Crystal	Space group	Case	Functional	Remark	Surface formation energy [J m-2]	experimental value
InGaNSb (11-20)	P3m1	d_slab = 5.8 Å	PBE+D4	-	0.56	-
RuO2	P42/mnm	(001) surface, 15.5 Å film	GGA-PBEsol	-	1.97	-
IrPtSi2 (010)	Pmc21	d_slab = 12.0 Å	PET-OMat-S (machine-learned potential)	-	2.04	-
ordered PbSe0.5Te0.5 (11-20)	R-3m	d_slab = 4.4 Å	BLYP	-	0.11	-
MoCrC2 (10-10)	P-3m1	d_slab = 7.3 Å	rev-vdW-DF2	doubtful: it includes the strain energy of another functional's geometry	2.59	-
TaNb3O8	Cmmm	(010) surface, 7.0 Å film	GGA-PBEsol	-	1.06	-
FeB-type HfSi (010)	Pnma	d_slab = 3.8 Å	GGA-PBE	-	1.91	-
TiTaNbC3	I4mm	(110) surface, 8.8 Å film	MACE-MPA-0 (machine-learned potential)	-	1.90	-
TiMoN2 (10-10)	P-3m1	d_slab = 4.9 Å	GGA-PBE	doubtful: it includes the strain energy of another functional's geometry	1.82	-
Cd4ZnS3Se2	Imm2	(100) surface, 8.2 Å film	optB86b-vdW	doubtful: it includes the strain energy of another functional's geometry	0.47	-
θ-Al2O3 (100)	C2/m	d_slab = 11.6 Å	GGA-PBE	-	0.61	Al2O3 (phase not stated): mean surface energy 0.905 J/m² (polycrystal)
face-centered cubic Ru (111)	-	d_slab = 8.8 Å	LDA	doubtful: it includes the strain energy of another functional's geometry	2.99	-
rocksalt SnSe (001)	Fm-3m	d_slab = 6.0 Å	GGA-PBEsol	doubtful: it includes the strain energy of another functional's geometry	0.17	-
PtPb4	P4/nbm	(101) surface, 4.4 Å film	GGA-PBEsol	-	0.49	-
C40 NbSi2 (0001)	-	d_slab = 6.6 Å	RPBE	doubtful: it includes the strain energy of another functional's geometry	2.09	-
ordered In0.5Ga0.5N (010)	R-3m	d_slab = 4.8 Å	GGA-PBE	-	1.53	-
ZnO (110)	P42/mnm	d_slab = 13.7 Å	BLYP+U	doubtful: it includes the strain energy of another functional's geometry	0.87	-
4H hexagonal Ag (0001)	-	d_slab = 16.5 Å	PW91	doubtful: it includes the strain energy of another functional's geometry	0.68	Ag (Fm-3m): mean surface energy 1.14 J/m²
ordered CoGe0.5Si0.5 (100)	P21	d_slab = 8.9 Å	WC	-	1.79	-
PtNiGeSi	P21/m	(010) surface, 5.3 Å film	r²SCAN	-	1.54	-
α-cristobalite SiO2	P43212	(001) surface, 5.3 Å film	PET-MAD-S 1.6 (machine-learned potential)	-	2.22	SiO2 (amorphous): mean surface energy 0.259 J/m² (296 K, heat of solution)
CoCuTe4 (001)	P21/c	d_slab = 6.3 Å	GGA-PBEsol	-	0.47	-
alpha-LiAlO2	R-3m	(11-20) surface, 4.2 Å film	PET-OMat-S (machine-learned potential)	-	2.12	-
VMn	Pm-3m	(110) surface, 9.9 Å film	GGA-PBE	doubtful: it includes the strain energy of another functional's geometry	3.28	-
TiGeSi (100)	Fdd2	d_slab = 3.7 Å	GGA-PBE	-	1.56	-
CuBiTeSe (010)	Pmc21	d_slab = 13.1 Å	PW91	doubtful: it includes the strain energy of another functional's geometry	0.14	-
AlBN2 (010)	Cm	d_slab = 6.8 Å	SevenNet-0 (machine-learned potential)	-	1.39	-
PdNiGe (100)	P4/nmm	d_slab = 5.5 Å	GGA-PBE	-	1.44	-
CdHfO3 (11-20)	R3c	d_slab = 8.3 Å	MACE-MPA-0 (machine-learned potential)	-	1.13	-
ordered In0.8Al0.2P0.2As0.8 (11-20)	R3m	d_slab = 8.6 Å	PET-MAD-S 1.6 (machine-learned potential)	-	0.62	-
ordered Cd0.5Zn0.5Sb2 (110)	F222	d_slab = 4.6 Å	GGA-PBE	-	0.30	-
Cu2InAlO4	P-3m1	(10-10) surface, 10.6 Å film	MACE-MPA-0+D3(BJ) (machine-learned potential)	-	0.77	-